DFT results

crystal; system; theory; remark; result
α-tin(II) oxide; vacant oxygen site next to an indium-on-tin substitution (VO–InSn), charge -1, atom: Sn with 3 O at 2.24 to 2.29 Å, 2.1 Å from the defect; HSE06 ΔSCF on r2SCAN geometries; such values missed their lab check, which had only other elements; core-level Sn 3d binding-energy shift (relative to the perfect crystal) -0.76 eV
baddeleyite-type hafnium(IV) oxide; interstitial nitrogen atom next to a tin-on-hafnium substitution (N_i–Sn_Hf), charge +1, atom: Sn with 7 O at 2.02 to 2.38 Å, part of the defect; r2SCAN ΔSCF; such values missed their lab check, which had only other elements; "core-level Sn 3d binding-energy shift (relative to Sn on Hf's site at charge 0) 0.44 eV; initial-state part of the Sn 3d shift (relative to Sn on Hf's site at charge 0) 0.46 eV; final-state (screening) part of the Sn 3d shift (relative to Sn on Hf's site at charge 0) -0.02 eV"